Simulation summary

## MgZn2O3 [P-3m1, No. 164], Al-for-Mg substitution, biaxial ε_∥ = +3% in (0001) ({111} in cubic indices), 1/4 substitution
MACE-MPA-0 (machine-learned potential) results
substitution energy: 0.59 eV

## Pb4S2SeTe [R3m, No. 160], Br-for-Se substitution, substituted fraction x = 1/4
DFT-PBEsol results
remark: doubtful: it includes the strain energy of another functional's geometry
substitution energy: 0.00 eV

## Ga2AlN3 [Immm, No. 71], Zr-for-Ga substitution, substituted fraction x = 1/10
MACE-MPA-0 (machine-learned potential) results
substitution energy: -2.17 eV

## willemite-II Si3N4 [I-43d], Al substituting for Si, 1 in 12
PBE+D3(BJ) results
remark: doubtful: it includes the strain energy of another functional's geometry
substitution energy: 0.99 eV

## Mg2Zn2S3Se [P3m1, No. 156], Br-for-Se substitution, at a (0001) biaxial strain of +1.6% (ordered structure's axes), site fraction 1/4
DFT-PBEsol results
substitution energy: 1.35 eV

## TiVSiGe [Pmm2, No. 25], Ag-for-Ti substitution (next to 4 Ge, 2 Si and 6 Ti), substituted fraction x = 1/8
DFT-PBE results
remark: doubtful
substitution energy: 2.12 eV

## GaAlNAs [R3m], Sn substituting for Al, 1 in 7
DFT-r2SCAN results
remark: doubtful: it includes the strain energy of another functional's geometry
substitution energy: 0.72 eV

## TiSnS2Se2 [P3m1, No. 156], Sb-for-Ti substitution, substituted fraction x = 1/4
r2SCAN+D3(BJ) results
substitution energy: 3.46 eV

## B6P5As [Cm], Si substituting for P (site 4 of 5), 1 in 15
DFT-r2SCAN results
remark: doubtful
substitution energy: 1.80 eV

## NbAl5 [C2/c], Zn substituting for Al (next to 10 Al and 2 Nb), 1 in 30
DFT-PBEsol results
substitution energy: 0.50 eV

## MgZnO2 [R-3m], Ga substituting for Zn, 1 in 8
DFT-r2SCAN results
substitution energy: 1.44 eV

## dizirconium silicide [I4/mcm, No. 140], Ga-for-Si substitution, substituted fraction x = 1/8
DFT-PBE results
remark: doubtful: it includes the strain energy of another functional's geometry
substitution energy: 1.00 eV

## In3Ga2Al3N8 [P3m1, No. 156], Cd-for-Ga substitution (site 2 of 2), substituted fraction x = 1/6
optB86b-vdW results
remark: doubtful: it includes the strain energy of another functional's geometry
substitution energy: 3.11 eV

## GaP [R-3m], Si substituting for P, under +0.75% of biaxial strain in the (0001) plane, 1 in 14
DFT-PBEsol results
substitution energy: 1.13 eV

## Ge5SiN8 [R-3m], S substituting for N (next to 4 Ge), 1 in 16
PBE+D3 results
remark: doubtful: it includes the strain energy of another functional's geometry
substitution energy: 2.94 eV

## cubic perovskite calcium stannate, K-for-Ca substitution, substituted fraction x = 1/8
rev-vdW-DF2 results
remark: doubtful: it includes the strain energy of another functional's geometry
substitution energy: 3.26 eV

## Nb2WMoS8 [Pmm2], Ta substituting for Nb (site 2 of 2), 1 in 4
optB88-vdW results
substitution energy: -0.18 eV

## thallium(I) arsenate [P63, No. 173], Sn-for-As substitution, substituted fraction x = 1/4
DFT-PBE results
substitution energy: 1.85 eV

## PdCd3 [Pm-3m], Pt substituting for Pd, 1 in 8
DFT-PBEsol results
substitution energy: 0.18 eV

## ordered Ba0.5Ca0.5Al4 [Cmmm, No. 65], K-for-Ba substitution, substituted fraction x = 1/4
DFT-PBE results
substitution energy: 1.30 eV

## Ta4NbC5 [C2/m], W substituting for Ta (site 2 of 2), 1 in 12
WC results
remark: doubtful: it includes the strain energy of another functional's geometry
substitution energy: 1.75 eV

## rock-salt titanium nitride, B-for-N substitution, substituted fraction x = 1/16
DFT-PBEsol results
substitution energy: 2.84 eV

## Li4H3ZnN3 [Imm2, No. 44], In-for-Zn substitution, substituted fraction x = 1/4
DFT-PBEsol results
remark: doubtful: it includes the strain energy of another functional's geometry
substitution energy: 2.12 eV

## ScNbB4 [Pmmm, No. 47], S-for-B substitution (site 2 of 2), substituted fraction x = 1/16
PET-OMat-S (machine-learned potential) results
substitution energy: 3.13 eV

## Sr2In2GaPb [P3m1, No. 156], Al-for-Ga substitution, substituted fraction x = 1/4
DFT-PBE results
substitution energy: 0.28 eV

## LiTi2O4 [Imm2, No. 44], N-for-O substitution (site 3 of 4), substituted fraction x = 1/20
RPBE results
remark: doubtful: it includes the strain energy of another functional's geometry
substitution energy: 2.50 eV

## tungsten disulfide [P63/mmc, No. 194], Bi-for-S substitution, substituted fraction x = 1/16
r2SCAN+D3(BJ) results
remark: doubtful: it includes the strain energy of another functional's geometry
substitution energy: 3.19 eV

## Nb5C2N3 [Cm, No. 8], Hf-for-Nb substitution (site 3 of 5), substituted fraction x = 1/15
DFT-PBE results
substitution energy: 0.21 eV

## In4P2AsSb [P1, No. 1], Sn-for-Sb substitution, substituted fraction x = 1/4
r2SCAN+rVV10 results
remark: doubtful: it includes the strain energy of another functional's geometry
substitution energy: 1.00 eV

## Heusler Co2MnSi [Fm-3m, No. 225], Hg-for-Si substitution, substituted fraction x = 1/8
SevenNet-l3i5 (machine-learned potential) results
substitution energy: 3.08 eV

## InGa2As3 [Cm, No. 8], Te-for-As substitution (next to 4 Ga), biaxial ε_∥ = +0.8% in (10-10) ({211} in cubic indices), 1/12 substitution
DFT-PBEsol results
remark: doubtful
substitution energy: 0.40 eV

## GeSb2Se2Te2 [R3m], Sn substituting for Sb (site 2 of 2), 1 in 8
AM05 results
remark: doubtful: it includes the strain energy of another functional's geometry
substitution energy: -0.48 eV